First-principles data

Within r2SCAN meta-GGA, the (10-10) Al4Ga2O9 surface (space group P-3c1, #165) (terminated by O over Al2O2, from the bulk band edges) is found to have an ionization potential (IP) of 8.05 eV.

Cd(Mg) in ordered Mg0.125Cd0.875O (space group P3m1, #156) was studied in DD-RSH-CAM (remark: further charges may be stable), where its charge-state transition level (2+/0) referenced to the VBM equals 0.04 eV and its charge-state transition level (2+/0) under the CBM equals 2.17 eV.

the (100) L21 AlNbRu2 surface (terminated by 2 Ru over NbAl and, on the other side, terminated by NbAl over 2 Ru) was studied in r2SCAN meta-GGA, where its average surface energy equals 3.30 J m⁻² and its directionally averaged mean tensile surface stress f equals 3.4 N/m.

Within HSE06 hybrid DFT, a substitutionally disordered alloy of TixZr1−xS2 (x = 0.487) (space group P-3m1, #164) is found to have a calculated E_gap of 1.18 eV.

the (010) NbCuO3 surface (space group P2_1/c, #14) (terminated by 2 O over O) was studied in r2SCAN meta-GGA, where its surface energy σ equals 0.95 J m⁻².

Sr(i) in SnSr2 (space group Pnma, #62) (Δμ at the growth limit of lowest defect ΔHf) was studied in r2SCAN with HSE06 band edges (remark: further charges may be stable), where its E_form (EF at midgap) equals 1.80 eV.

The (101) surface of D023 HfAl3 (space group I4/mmm) (ending in Al over Al, Al and Hf and, on the other side, ending in Al over Al and Hf) was studied in r2SCAN meta-GGA, where its average surface energy equals 1.88 J m⁻² and its directionally averaged mean tensile surface stress f equals 1.9 N/m.

Within r2SCAN meta-GGA, a neutral Bi vacancy in monoclinic BaBiO3 (space group C2/m) (site 2a at 0 0 0, Bi-rich) is found to have an unrelaxed defect formation energy of 5.86 eV.

the (20-1) SnCdCu2TeSe3 surface (space group Cm, #8) (terminated by Cu2TeSe over CdSe2 and, on the other side, terminated by Sn over CdSe2) was studied in r2SCAN+rVV10, where its average surface energy equals 0.54 J m⁻² and its directionally averaged mean tensile surface stress f equals 0.8 N/m.

Within r2SCAN with HSE06 band edges, F(Se) in RuAsSe (space group P2_1, #4) (2a (0.35, 0.88, 0.88)) is found to have a number of unpaired electrons (q = +1) of 0.00, a number of unpaired electrons (q = 0) of 1 and a number of unpaired electrons (q = -1) of 0.00.

Within r2SCAN meta-GGA, the (111) CaBa2SeO6 surface (space group Fm-3m, #225) (terminated by a half layer of Ca over Ba, from the bulk band edges) is found to have a CBM depth below vacuum of 0.02 eV.

Within DD-RSH-CAM, Se vacancy in In2TeSe4 (space group I4/m) is found to have a charge-state transition level (2+/0) referenced to the VBM of 0.71 eV, a charge-state transition level (2+/0) under the CBM of 1.48 eV, a charge-state transition level (0/2-) referenced to the VBM of 1.85 eV and a charge-state transition level (0/2-) under the CBM of 0.34 eV.

Within DD-RSH-CAM, P on Ga's site in zinc-blende GaP (space group F-43m) is found to have a charge-state transition level (2+/+) referenced to the VBM of 1.10 eV, a charge-state transition level (2+/+) under the CBM of 1.22 eV, a charge-state transition level (+/0) referenced to the VBM of 1.43 eV, a donor ionization energy (+/0) of 0.89 eV, an acceptor ionization energy (0/-) of 2.02 eV and a charge-state transition level (0/-) under the CBM of 0.31 eV.

Within HSE06 hybrid DFT, Cl migration by the interstitial mechanism in GeO2 (space group P42/mnm) (rutile, charge -1) (remark: In r2SCAN a form with the displaced host atom further from the guest, or the host further rearranged, lies up to 0.3 eV below the lowest compact form) is found to have a migration barrier height along [0 0 1] of 0.23 eV.

Within r2SCAN meta-GGA, the (001) surface of Sr3AuSn3 (space group C2/m) (ending in SrSn over SrSn, SrSn and SrSn) is found to have an electron work function of 3.23 eV.

Within r2SCAN meta-GGA, the (311) surface of LiAuSb (space group F-43m) (ending in Au over Li and, on the other side, ending in Sb over Li) is found to have an average surface energy of 0.27 J m⁻² and a directionally averaged mean tensile surface stress f of 0.0 N/m.